Calculated properties

r2SCAN run on USc2Hf2Pt5 (Cmcm, no. 63) finished: largest atomic moment = 1.99 μB, magnetisation = 0.00 T, size of the spin polarisation at Fermi level = 0.0 %, lead of parallel spins over the best other order = -5 meV per magnetic atom
r²SCAN+U run on CrSO4 (C2/c, no. 15) finished: volume = 12.5 Å³ per atom
HSE06+D3 run on W2O3I4 (C2/m, no. 12) finished: net moment = 0.00 μB per atom
PBE run on Si4H (Cmce, no. 64) finished: energy of formation = 0.02 eV per atom
r2SCAN run on Mn2TaO6 (P42/mnm) (remark: the magnetic order is undecided) finished: net moment = 0.00 μB per atom
r2SCAN run on HfCoZnAl4 (P4/mmm) finished: density = 6.27 g/cm³, energy above competing phases = -6 meV/atom, cohesive energy = 4.28 eV/atom, states at Fermi level = 0.29 per eV per atom
HSE06 run on Ba3AgZnP3 (P21/m, no. 11) finished: calculated band gap = 1.13 eV
PBE force theorem run on iron(III) oxide (C2, no. 5), transition: Curie finished: Curie-Weiss temperature by the force theorem = -2393 K [measured: Fe2O3 (α (haematite), R-3c): Curie-Weiss temperature -3000 K (very approximate, Curie-Weiss law poorly obeyed)]
r2SCAN run on Cu2FeGeSe4 (I-42m, no. 121) finished: spin polarisation of a current along its best direction = 0.0 %, largest altermagnetic splitting = 0.00 eV, mean altermagnetic splitting = 0.000 eV
r2SCAN run on LiMg2In (Cmcm, no. 63) finished: density = 3.40 g/cm³, cohesive energy = 2.05 eV/atom, states at Fermi level = 0.248 per eV per atom
rev-vdW-DF2 run on LiBiO2 (P4mm, no. 99) finished: energy of formation = -1.53 eV per atom
r2SCAN run on NaAlSi2O6 (P1, no. 1), no spin finished: calculated band gap = 5.36 eV
r2SCAN run on copper(I) tetrabromoaluminate (P-42c, no. 112) finished: bulk modulus = 14 GPa
r²SCAN+rVV10 run on monoclinic lithium indium chloride finished: net moment = 0.00 μB per atom
r2SCAN run on RuReO4 (I41md, no. 109) finished: density = 9.08 g/cm³, cohesive energy = 5.59 eV/atom, states at Fermi level = 0.468 per eV per atom
HSE06 run on CsAgCd3Te4 (C222) finished: calculated band gap = 1.86 eV
r2SCAN run on LiLaN2 (Amm2, no. 38) finished: net moment = 0.00 μB per atom
HSE06 run on KCaBi (F-43m, no. 216) finished: calculated band gap = 1.44 eV
HSE06 run on cadmium dolomite (MgCd(CO3)2) finished: calculated least direct gap = 6.51 eV
HSEsol run on RbCaAs (P4/nmm, no. 129) finished: energy of formation = -0.95 eV per atom
PBE run on CoWOF6 (Imm2, no. 44) finished: energy of formation = -2.25 eV per atom
r2SCAN run on NiRuF8 (C2/m) finished: volume = 12.2 Å³ per atom
r²SCAN+rVV10 run on technetium hexafluoride (R-3m, no. 166) finished: volume = 17.4 Å³ per atom
r²SCAN+rVV10 run on Rb2PdSe6 (P-4) finished: net moment = 0.00 μB per atom
r2SCAN run on Y2MnFe3S6 (C2/m, no. 12) finished: volume = 18.0 Å³ per atom
HSE06 run on Li9BN4 (C2/m, no. 12) finished: net moment = 0.00 μB per atom
PBE run on Mn2OS (I-42d, no. 122) finished: density = 4.15 g/cm³, energy above competing phases = 11 meV/atom, cohesive energy = 4.50 eV/atom
r2SCAN run on La2PdSi3 (P6/mmm, no. 191) finished: energy of formation = -0.98 eV per atom
r²SCAN+U run on manganese aluminum oxide spinel finished: density = 4.15 g/cm³, energy above competing phases = -35 meV/atom [measured: density 4.04 g/cm³ (galaxite, natural mineral)]
r2SCAN run on EuRhCu4 (P-6m2, no. 187) finished: net moment = 1.13 μB per atom
r2SCAN run on TiReGe (P4/nmm) finished: energy of formation = -0.29 eV per atom
r2SCAN run on K3O(NO2) (I4cm, no. 108) finished: energy of formation = -1.07 eV per atom